DFT results

Q: What does PBEsol + Boltzmann transport give for NiAs-type RhTe (remark: the same calculation in r2SCAN missed its lab check)?
A: The ρph along the a axis at 295 K is 21.8 uOhm cm, the electron-phonon resistivity at 295 K along [001] is 19.5 uOhm cm and the direction-averaged phonon-limited resistivity at 295 K is 21.0 uOhm cm.

Task: estimate the B2GP-PLYP-D3(BJ)//ωB97X-D3(BJ) result for the gas-phase dissociative electron attachment e⁻ + SiMe3(NiPr2) → SiMe3 + NiPr2⁻ (remark: not checked against measurements).
Answer: thermochemical threshold Eth(0 K) 3.18 eV

Q: What does RPBE ΔSCF on r²SCAN+rVV10 geometries give for a surface Ti atom (bonded to H and 8 Si, and to C and Co of the adsorbate; level with the adsorbate-free surface's top heavy atom) beside intact adsorbed CoCp2 on bare C54-phase TiSi₂(001) (coverage 0.64 × 10¹⁴ cm⁻²) (remark: its lab check passed, but had no case like this; the thin slab distorts; the surface is metastable, as it has a lower form; partly dissociated, with a bond stretched by over 18%; its calibration, in a metal, may not carry over)?
A: The BE(Ti 2p3/2) relative to the Fermi edge with single-line experimental calibration is 453.91 eV.

Q: What does PBE0-D3(BJ)//ωB97X-D3(BJ) give for the gas-phase dissociative electron attachment e⁻ + W(iPr)F5 → W(iPr)F4⁻ + F (remark: not checked against measurements)?
A: The thermochemical threshold Eth(0 K) is 2.42 eV.

Task: estimate the rev-vdW-DF2//r²SCAN+rVV10 result for Ni(acac)2 adsorbed on hydroxylated α-Al₂O₃(0001), with 15.3 bridging OH per nm² (coverage 0.73 × 10¹⁴ cm⁻², molecular state) (remark: not checked against measurements).
Answer: adsorption energy E_ads (negative = exothermic) -1.49 eV

Q: What does optB88-vdW on rev-vdW-DF2 geometries give for an ordered monolayer of the alcohol C18H38O (R-OH → RO* + ½ H2, R = octadecyl) on bare Mo(110) (3.58 molecules per nm², 1 per cell) (remark: not checked against measurements)?
A: The energy change per molecule on reaction of the gas with the uncoated surface (negative if energy is released) is -3.84 eV.

Q: What does HSE06-D3(BJ)//r²SCAN+rVV10 give for bis(ethylcyclopentadienyl)ruthenium adsorbed on a full inhibitor layer of (diethylamino)trimethylsilane (bound by SiMe3(NEt2) + H* → SiC3H9* + C4H11N; 2.8 per nm²), less one molecule per cell, on amorphous SiO₂ surface with an OH density of 4.1 nm⁻² (A = 1.45 nm² per cell) (remark: not checked against measurements; one patch of a glass that a learned potential made; the slab has a lower form)?
A: The adsorption energy for molecular (undissociated) adsorption, negative if favorable is -0.92 eV.

Q: What does TASK give for interstitial C near the interface of SiO₂ with the polar 4H-SiC faces, (0001) and (000-1) (0.7 Å into the 4H-SiC from interface 2, the C face, (000-1), of 4H-SiC against SiO2, bonded to 1 C + 3 Si at charge +2, bonded to 1 C + 1 H + 2 Si at charge -2) (remark: one site in one model; shallow levels aren't counted; the defect moves or rebonds away from this site; its depth differs with its charge)?
A: The thermodynamically stable charge state with EF at the 4H-SiC valence band maximum is 2 e and the equilibrium defect charge with EF aligned to the bottom of the conduction band of 4H-SiC is -1 e.

Task: estimate the ωB97M-V/SMD//B3LYP-D4 result for the first transition state in the aqueous cleavage of the Al-O bond of Al(OH)2(H2O)-OSi(OH)3 (a cluster model of a silicate of Al) by F⁻ (3 further explicit waters, etchant at 1 mol/L, a path on which the metal first binds the new group; at this point: Al-F forms).
Answer: Wiberg bond order between the central Al and the leaving O 0.57, IAO atomic charge at the Al centre 1.50 e, leaving-oxygen IAO charge -1.08 e and Wiberg bond index (WBI) for the incipient Al–F bond 0.11

Task: estimate the RPBE//r²SCAN+rVV10 result for the reaction OH* + aniline → NHPh* + H2O on O-covered TiN(111) (1 ML O in the sites the next N layer would occupy), 1/3 of the O carrying H (A = 0.93 nm² per cell) (remark: not checked against measurements).
Answer: energy change of reaction from isolated reactants to adsorbed products 1.49 eV, reaction energy including product desorption, relative to the separated reactants 1.78 eV and product desorption energy 0.28 eV

Q: What does ωB97X-D3(BJ) give for gaseous TaCl4(NEt2)⁻ (doublet, anion of: tetrachloro(diethylamido)tantalum)?
A: The ZPE is 3.937 eV.

Q: What does r²SCAN+rVV10 give for the reaction Si-Si + H2O → Si-OH + H-Si of one molecule with one Si-Si bond in hydrogenated amorphous silicon-carbon alloy (a-SiC:H) with 42 at.% H (model composition Si₄₀C₄₄H₆₀) (at one 2.4 Å bond selected for low transition-state energy, attacked Si coordinated by 3 C and 1 Si, leaving Si by 3 C and 1 Si, its other bonds at 96°, 101° and 118° to the breaking bond) (remark: not checked against measurements; the glass is a bond-switching model)?
A: The insertion energy of the intact molecule from the gas phase to a site beside the bond in the empty glass is -0.44 eV.

Q: What does r²SCAN-D4/SMD//B3LYP-D4 with no outer waters give for the aqueous conversion of [SnCl(OH)(H2O)2] (seesaw, singlet) to [SnCl(OH)] (bent, singlet) (water gained or lost referenced to the liquid) (remark: not checked against measurements)?
A: The standard free energy change ΔG° at 25 °C is 16.1 kJ mol⁻¹.

Task: estimate the r²SCAN+rVV10//rev-vdW-DF2 result for C–C bond cleavage in star-shaped C4* to give CCC* + C* on the Ru(10-15) surface (star-C4: three bare carbon atoms around a fourth) (remark: the same calculation in rev-vdW-DF2 missed its lab check).
Answer: forward activation barrier from the adsorbed reactant 0.39 eV

Q: What does rev-vdW-DF2//r²SCAN+rVV10 give for HBr adsorbed on bare Si(100), with buckled dimers (p(2×2)) (coverage 0.85 per nm², reacted: split into Br (on Si) and H (on Si), 1 Br-H bond opened) (remark: the same calculation in r2SCAN+rVV10 missed its lab check)?
A: The reactive adsorption energy relative to the gas-phase molecule (negative = exothermic) is -2.74 eV.

Task: estimate the PBEsol ΔSCF on r²SCAN+rVV10 geometries result for a surface Ru atom (bonded to 6 Al and 4 Ru, and to Cl and W of the adsorbate; 0.2 Å above the adsorbate-free surface's top heavy atom; one of 2 alike) beside intact adsorbed WOCl4 on bare RuAl(110) (coverage 1.00 per nm²) (remark: its lab check passed, but had no case like this; its calibration, in a metal, may not carry over; at best metastable, as a reacted form is lower).
Answer: BE(Ru 3d5/2) relative to the Fermi edge with single-line experimental calibration 278.95 eV